RhSCl (space group P-3m1); HSE06; in-plane averaged mh* at the HSE06 level 1.10 m0